With detailed balance with unit sticking on rev-vdW-DF2, we obtain for Ru(0001) slab with adsorbed cyclo[C(C(CH$_{3}$)$_{2}$)CHCHC(CH$_{2}$)CHCH] (remark: this method missed its lab check on binding energies) a desorption rate constant at 200 °C, log10(k/s⁻¹) of -27.6, a desorption rate constant at 300 °C, log10(k/s⁻¹) of -19.2 and a desorption rate constant at 400 °C, log10(k/s⁻¹) of -13.4. Calculations on the BH$_{2}$Cl adsorbate on Ir(111) with detailed balance with unit sticking on r2SCAN+rVV10//rev-vdW-DF2 (remark: the same calculation in rev-vdW-DF2 missed its lab check on binding energies) yield a desorption rate constant at 200 °C, log10(k/s⁻¹) of -8.7, a desorption rate constant at 300 °C, log10(k/s⁻¹) of -4.3 and a desorption rate constant at 400 °C, log10(k/s⁻¹) of -1.2.